First-principles data

crystal	symmetry	system	method	remark	result
*Ta(NH2)I2 + *H → *Ta(NH2)I + *HI step over N-terminated ε-phase TaN(10-11)	-	-	optB88-vdW//rev-vdW-DF2	this method puts whole depositions too far uphill	reaction energy at infinite separation of the adsorbed species 2.07 eV
AlN with dual cation substitution by Zn (8.33%) and Si (8.33%) in the layered-hexagonal (h-BN-type) phase, layers held planar	-	ε_xx = ε_yy = -3% referred to the wurtzite phase's (0001) plane, one SQS realization, Al40Zn4Si4N48	DFT-LDA	the same calculation in HSE06 missed its lab check	calculated bandgap (counting any defect levels) 3.29 eV
Sc-doped polar orthorhombic ZrO2 (Pca2₁) with Sc on 6.25% of cation sites and charge-compensating vacancies on 1.56% of O sites	-	(001) film, in-plane biaxial strain -2%, a single quasi-random Zr30Sc2O63 configuration	r2SCAN+rVV10	not checked against measurements	a-axis lattice constant 5.155 Å; b 4.959 Å; c lattice parameter 5.162 Å
NH2 on OH/H-terminated Si(100)-(2×1), one of each per dimer, with the OH groups all on one side of the dimer row	-	coverage 0.85 × 10¹⁴ cm⁻², molecular state	r2SCAN+rVV10	a self-trapped state could be lower; the gap nearly closes, so it's sensitive to the cell and method; at best metastable, as a reacted form is lower in r2SCAN+rVV10; a bond of the surface opens	non-local van der Waals contribution to the adsorption energy -0.15 eV; change in zero-point energy upon adsorption 0.19 eV; highest harmonic wavenumber of the adsorbate 3622 cm⁻¹
CH3CH2CH3(ads) → CH3CHCH3(ads) + H(ads) on NiSi(111) with mixed Ni/Si termination	-	-	rev-vdW-DF2	-	TS C···H distance (bond cleavage) 1.51 Å; imaginary frequency of the transition state (magnitude, rigid slab) 1173 cm⁻¹; net Bader charge of the adsorbate at the transition state -0.33 e; ZPE correction to E_a,fwd -0.15 eV
α-cristobalite SiO2(101) with 4.9 single Si-OH groups per nm²	-	reaction O-HfCl3* + H2S → O-HfCl2(SH)* + HCl (co-reactant's ligand exchange; following O-H* + HfCl4 → O-HfCl3* + HCl; the grafted Hf is bonded to one O and one OH of the surface), cell cross-section 1.63 nm² parallel to the surface	HSE06-D3(BJ)//r2SCAN+rVV10	r2SCAN+rVV10 missed its lab check on barriers; a higher saddle may lie on the way; a lower path may exist; the saddle covers only part of the step; the saddle may be that of another motion	activation barrier from the adsorbed state 0.96 eV; apparent activation energy (TS relative to the separated reactants) 0.43 eV; reverse barrier height with respect to the products in their adsorbed state 0.05 eV; overall kinetic barrier for reaction and desorption (largest cumulative climb between any state and a later one) 1.12 eV
non-crystalline In-Zn oxide of metal composition In:Zn = 1:3	-	Zn atom (bonded to 5 O; to 4 O without the defect; 2.91 Å from the defect) at an O vacancy (charge +2; the missing O was bonded to 1 In and 4 Zn; nearest metals Zn at 2.0 Å, Zn at 2.0 Å, In at 2.3 Å, Zn at 2.8 Å and Zn at 2.9 Å)	LAK on r2SCAN geometries	such values missed their lab check; a learned potential made the glass; the sign means little, as η is near 1	C_Q (e²qQ/h) of ⁶⁷Zn 17.3 MHz
hexagonal cadmium(II) sulfide	-	carbon atom occupying a cadmium lattice site	HSE06 hybrid DFT	-	nearest-neighbor C-S distance (charge state +2) 1.71 Å; displacement of C from the lattice site in charge state +2 0.97 Å; nearest-neighbor C-S distance (charge state +1) 1.76 Å; displacement of C from the lattice site in charge state +1 0.89 Å; nearest-neighbor C-S distance (charge state 0) 1.76 Å; displacement of C from the lattice site in charge state 0 0.96 Å
nucleophilic attack by F⁻(aq) on the SiON model cluster Si(OSiH3)2(NH2)-OSiH3 with rupture of the Si–O bond	-	3 additional explicit water molecules, 1 M etchant, associative mechanism	r2SCAN-D4/SMD//B3LYP-D4	this method missed its lab check; the change with temperature is unreliable	per-bond log10 TST rate (rate in s⁻¹) for 1 M etchant at T = 80 °C 1.5
electron-induced heterolytic dissociation Ru(CO)(PH3) → Ru(PH3)⁻ + CO⁺ in the gas phase	-	-	PBE0-D3(BJ)//ωB97X-D3(BJ)	not checked against measurements; a ground state's spin is unsure	thermodynamic threshold (T = 0 K) 15.68 eV
clean Ru(0001)	-	surface Ru atom (bonded to 9 Ru, and to S of the adsorbate; level with the adsorbate-free surface's top heavy atom; one of 2 alike) beside reacted SOCl2 (split into OS (on Ru) and 2 × Cl (on Ru)), coverage 0.99 × 10¹⁴ cm⁻²	r2SCAN on r2SCAN+rVV10 geometries	other products may be lower	Bader charge on Ru in the ground state 0.05 e; Bader charge of Ru with the core hole (hole charge included) -0.25 e
Ca-doped polar orthorhombic ZrO2 (Pca2₁) with Ca on 3.12% of cation sites and charge-compensating vacancies on 1.56% of O sites	-	(001) film, in-plane biaxial strain -1%, a single quasi-random Zr31CaO63 configuration	HSE06 on r2SCAN+rVV10 geometries	not checked against measurements	calculated bandgap (counting any defect levels) 5.04 eV
anatase polymorph of TiO2 with 1 O-site vacancy and substitution of 2 Ti by Er per 12 formula units	-	lowest-energy configuration found, zero stress, space group P1	r2SCAN+rVV10	not checked against measurements	shortest cell length 3.787 Å; intermediate lattice parameter 3.858 Å; longest lattice parameter 9.996 Å; cell volume divided by the number of formula units 36.51 Å³; maximum displacement from an ideal lattice site 0.64 Å
an adatom of Hf on free-standing monolayer 1T-SnS2	-	-	HSE06 hybrid DFT	the same atoms are lower as another defect; such sites, shapes and spins missed their lab check	net spin polarization N_↑ − N_↓ in the -1 charge state 1 μB; Hf–S bond length to the nearest neighbor (q = -1) 2.43 Å; vertical height of Hf above the outermost atomic layer of the monolayer, charge state -1 0.09 Å; Bader charge of the Hf atom in charge state -1 1.87 e; net spin polarization N_↑ − N_↓ in the -2 charge state 0.0 μB; Hf–S bond length to the nearest neighbor (q = -2) 2.40 Å
combined attack of HF and H3O⁺ on a Si(OH)F2-OSiH3 cluster representing SiO2 with Si–O bond rupture in aqueous medium	-	reactants plus 3 explicit H2O, preformed etchant complex conc. 1 M, associative mechanism	ωB97M-V/SMD//B3LYP-D4	this method missed its lab check	ΔE‡_elec(gas) contribution to ΔG‡ (25 °C) -9.0 kJ mol⁻¹; implicit solvation contribution to the free energy barrier at 25 °C -15.6 kJ mol⁻¹; zero-point correction to the Gibbs free energy barrier at 25 °C 14.3 kJ mol⁻¹; thermal correction to ΔH‡ at 25 °C (ZPE not included) -1.6 kJ mol⁻¹; activation entropy term −TΔS‡ at 25 °C 57.7 kJ mol⁻¹
phosphosilicate glass (PSG) with P:Si = 1:8 (Si32P4O74 model)	-	one Ne atom, bottleneck of one cell, ring = 5 Si + 1 P + 6 O, d(bottleneck center–nearest atom) = 2.13 Å in the unperturbed host, guest–host d_min = 2.40 Å for Ne···O	PBE0-D3(BJ) on r2SCAN+rVV10 geometries	not checked against measurements; the glass is a bond-switching model	energy barrier for permeation from the gas phase to the highest saddle point on the most favourable path through the glass 0.68 eV; migration barrier from the lowest-energy site to the highest saddle point on the most favorable path through the glass 0.75 eV
bare TiN(100)	-	tricarbonyl(trimethylenemethane)ruthenium adsorbed on a full inhibitor layer of pyridine (bound by pyridine → C5H4N* + ½ H2; 4.5 per nm²), less one molecule per cell,, 1.78 nm² cell, gas at 10 Pa	transition-state theory on rev-vdW-DF2//r2SCAN+rVV10	not checked against measurements; with estimated vibrations	log10 of the equilibrium site occupancy (fraction of sites) by the intact molecule at 250 °C, neglecting reactions -10.7
NH2/NH-terminated amorphous Si3N4 (4.3 NH2/nm², 4.3 NH/nm²)	-	reaction NH2* + pyrrole → NC4H4* + NH3, surface cell area 1.16 nm², p = 10 Pa	transition-state theory on HSE06-D3(BJ)//r2SCAN+rVV10	r2SCAN+rVV10 missed its lab check on sticking probabilities; its edge-sharing tetrahedra may be unusually reactive; one patch of a glass that a learned potential made; the slab has a lower form; with estimated vibrations	log₁₀ of the net reaction rate per surface site (s⁻¹) at 150 °C, side reactions ignored -11.1; log₁₀ of the net reaction rate per surface site (s⁻¹) at 250 °C, side reactions ignored -9.0; log₁₀ of the net reaction rate per surface site (s⁻¹) at 350 °C, side reactions ignored -7.6; log₁₀ of the net reaction rate per surface site (s⁻¹) at 450 °C, side reactions ignored -6.6
CCHCHC adsorbed on the Ni(111) surface	-	-	RPBE//rev-vdW-DF2	the same calculation in rev-vdW-DF2 missed its lab check	formation energy referenced to gas-phase CH4 and H2 6.26 eV
Y–Ce co-doped polar o-phase Hf0.5Zr0.5O2 (Pca2_1) with Y on 6.25% and Ce on 3.12% of cation sites, compensated by vacancies on 1.56% of O sites	-	zero external stress, one special quasi-random Zr15Hf14Y2CeO63 cell, domain-wall-free switching with interchange of the spacer and polar layers	DFT-LDA	the same calculation in r2SCAN+rVV10 missed its lab check; real films switch at far lower fields	intrinsic coercive field for forward switching, from the steepest slope of the energy path 9.2 MV/cm; intrinsic coercive field from the maximum slope of the switching path, backward 6.5 MV/cm
non-crystalline In-Ga oxide of metal composition In:Ga = 2:1	-	Ga atom (bonded to 4 O at 1.82 to 1.95 Å), quenched, defect-free, sample ID 2	LAK on r2SCAN geometries	such values missed their lab check; a learned potential made the glass	⁷¹Ga quadrupolar coupling constant C_Q 25.6 MHz
alpha-gallium mononitride	-	rhodium atom occupying a gallium lattice site, overall spin moment 1 μB when the defect charge is +1, 2 μB when it is 0	HISS	from an extrapolated curve; such barriers missed their lab check, and real ones can be far lower	classical electron capture barrier at charge +1 from the configuration coordinate diagram 1.18 eV; classical hole capture barrier at charge 0 from the configuration coordinate diagram 0.35 eV
polar orthorhombic (Pca21) HfO2 with Ca on 3.12% of the cation sites and compensating vacancies on 1.56% of the O sites	-	(111) film at -2% biaxial strain, one quasi-random Hf31CaO63 cell, single domain, axis 1 the long one and 3 along the polarization as counted from fluorite	DFT-LDA	not checked against measurements	effective thin-film piezoelectric coefficient d33,f (substrate-clamped, along the surface normal) -2.71 pm/V
carbon	Fd-3m, cubic	substitutional oxygen, defect charge +2, concentration 1e20 cm⁻³, carrier-phonon scattering not included	PBEsol (partly with r2SCAN force constants) + T-matrix and Boltzmann transport	the same calculation in r2SCAN missed its lab check on dopants that give free carriers; from a small supercell, whose images affect the defect strongly	average phonon-defect relaxation rate 1/τ at 4 THz, mass mismatch only 0.0051 ns⁻¹; average phonon-defect relaxation rate 1/τ at 6 THz, mass mismatch only 0.028 ns⁻¹; average phonon-defect relaxation rate 1/τ at 8 THz, mass mismatch only 0.097 ns⁻¹; average phonon-defect relaxation rate 1/τ at 12 THz, mass mismatch only 0.71 ns⁻¹; average phonon-defect relaxation rate 1/τ at 16 THz, mass mismatch only 4.5 ns⁻¹; average phonon-defect relaxation rate 1/τ at 24 THz, mass mismatch only 9.6 ns⁻¹
dissociative electron ionisation of an isolated AlH(NH3) molecule into AlH⁺, neutral NH3 and 2 outgoing electrons	-	-	ωB97M-V//ωB97X-D3(BJ)	not checked against measurements	thermodynamic threshold (T = 0 K) 8.69 eV
clean (001)-oriented C54 TiSi2 surface	-	surface Ti atom (bonded to 6 Si, and to O and C of the adsorbate; 0.1 Å above the adsorbate-free surface's top heavy atom) beside intact adsorbed CO, coverage 0.64 × 10¹⁴ cm⁻²	r2SCAN on r2SCAN+rVV10 geometries	the thin slab distorts; the surface is metastable, as it has a lower form	Bader charge on Ti in the ground state 1.44 e; Bader charge of Ti with the core hole (hole charge included) 1.04 e
a single Mo adatom on Co(0001) with Ta in a quarter of its top layer	-	-	transition-state theory on RPBE	not checked against measurements; the added element's arrangement is assumed	rate constant k_hop(25 °C) per path, easiest direction 7.9e-08 s⁻¹; rate constant k_hop(100 °C) per path, easiest direction 0.00080 s⁻¹; rate constant k_hop(250 °C) per path, easiest direction 29 s⁻¹; rate constant k_hop(400 °C) per path, easiest direction 10000 s⁻¹
periclase (magnesium monoxide)	-	interstitial argon atom, best-case growth conditions for incorporation, μ_Ar = 0 eV with the elemental standard state as zero	r2SCAN with HSE06 band edges	a lower state may be missing; the guest may have taken a host atom's site; not checked against measurements	defect formation energy at the valence band maximum (q = +2) 6.23 eV
gaseous Ir(EtCp)(cod)⁻	-	doublet, anion of: (1,5-cyclooctadiene)(ethylcyclopentadienyl)iridium	ωB97X-D3(BJ)	the ion is at best metastable	net atomic charge of iridium in the Hirshfeld scheme 0.18 e; total Hirshfeld charge of the C2H5C5H4 fragment -0.55 e; Hirshfeld charge on the 1,5-cyclooctadiene ligand -0.63 e; Hirshfeld spin population ρ_spin(Ir) 0.57; Hirshfeld spin population on the ethylcyclopentadienyl ligand 0.26; Hirshfeld spin population on the 1,5-cyclooctadiene ligand 0.17
zinc-blende indium monoarsenide	-	boron atom occupying an arsenic lattice site, atoms exchanged with reservoirs of the pure elements	rev-vdW-DF2 with HSE06 band edges	not checked against measurements	formation energy with the Fermi level at midgap 3.15 eV; most stable charge state with the Fermi level at midgap -1 e
low-density amorphous InGaZnO4 (4.75 g/cm³)	-	Ga atom (bonded to 5 O; 3.35 Å from the defect) at an O vacancy holding one H (charge +1; as H on metal; the missing O was bonded to 1 In, 1 Ga and 2 Zn; nearest metals Zn at 1.7 Å, Zn at 1.9 Å, Ga at 2.2 Å, In at 2.5 Å and Zn at 3.1 Å)	r2SCAN meta-GGA	such values missed their lab check; a learned potential made the glass	⁷¹Ga quadrupolar coupling constant C_Q 18.2 MHz; η_Q 0.16
interstitial H in amorphous In-Ga-Zn oxide (In:Ga:Zn = 5:1:6)	-	-	HSE06 hybrid DFT	a learned potential made the glass; not checked against measurements; the RPA puts such levels lower in energy; some of its traps are shallow in r2SCAN, and may ionise in a larger cell	spread (σ) between samples of the ε(+1/-1) level, each charge at its own most stable site 0.12 eV